Computed values

At the HISS level, interstitial C near the interface of SiO2 on the polar faces of 4H-SiC (6.8 Å into the 4H-SiC from interface 1, the Si face, (0001), of 4H-SiC against SiO2, bonded to 1 C + 2 Si at charge +2, bonded to 1 C + 3 Si at charge -2) (remark: one site in one model; the same calculation in HSE06 missed its lab check) shows a thermodynamic transition level ε(+1/0) relative to the 4H-SiC valence band maximum of 1.88 eV, a thermodynamic transition level ε(0/-1) relative to the 4H-SiC valence band maximum of 2.77 eV and a thermodynamic transition level ε(-1/-2) relative to the 4H-SiC valence band maximum of 3.25 eV.